Calculated properties

- thermal ALD of Pt on Pt(111) from Pt(CH3)2(CO)2, then (CH3)2NNH2, doses: 10 Pa for 2 s then 100 Pa for 10 s, with 5 s purges: a mean-field microkinetic model on RPBE//rev-vdW-DF2 (worse than guessing on published processes) (remark: this model missed its lab check; the model has no sink for the precursor's carbon, so any that stays limits growth; saturation is unsure, as dense layers rebuild the surface; no growth of Pt, with solid C favoured; that may be false, as this functional puts deposition too far uphill) net Pt growth per cycle at 100 °C 0.00 atoms/nm², net Pt growth per cycle at 200 °C 0.00 atoms/nm², net Pt growth per cycle at 300 °C 0.00 atoms/nm²
- thermal atomic layer deposition of PtSi from sequential Pt(CH2CHCH2)2 and Si3H8 pulses on the silicon-terminated PtSi(011) surface (lattice parameters b < a < c), doses: 10 Pa for 2 s then 100 Pa for 10 s, with 5 s purges: a mean-field microkinetic model on rev-vdW-DF2 (worse than guessing on published processes) (remark: this model missed its lab check; growth from the precursor alone may be false; the model has no sink for the precursor's carbon, so any that stays limits growth; saturation is unsure, as dense layers rebuild the surface; no growth of PtSi, with solid C favoured; that may be false, as this functional puts deposition too far uphill; a gap in growth may be false, as a full layer can jam in the model) net Pt growth per cycle at 400 °C 0.048 atoms/nm², net Si growth per cycle at 400 °C 0.048 atoms/nm²